{"formula": "hydroxylated monoclinic HfO2(001), with 7.6 bridging OH per nm²", "case": "C atom (in C12H29N3Ta; bonded to N and 3 C) of the adsorbed product of the step O-H* + Ta(NtBu)(NEt2)3 → O-Ta(NtBu)(NEt2)2* + HNEt2, coverage 0.95 per nm²", "xc": "PBEsol ΔSCF on r2SCAN+rVV10 geometries", "remark": "not checked against measurements; the product may have lower forms", "core-level C 1s binding-energy shift (relative to C bonded to N and 3 C in gaseous Ta(NtBu)(NEt2)3) [eV]": -0.24}
{"formula": "amorphous SiO2 surface at a coverage of 4.1 F atoms per nm²", "case": "C atom (bonded to 3 H and C; one of 4 alike) of intact adsorbed Hf(NEtMe)4, coverage 0.69 × 10¹⁴ cm⁻²", "xc": "HSE06 ΔSCF on r2SCAN+rVV10 geometries", "remark": "not checked against measurements; one small patch, and a learned potential made the glass; the surface is metastable, as it has a lower form", "shift in C 1s binding energy from that of C bonded to 3 H and another C in tetrakis(ethylmethylamino)hafnium vapour [eV]": 0.47}